| Formula | Symmetry | Theory | Enthalpy of formation [eV atom⁻¹] |
|---|---|---|---|
| scandium indium gallium oxide ScInGa2O6 | P-3m1, #164 | r²SCAN | -2.47 |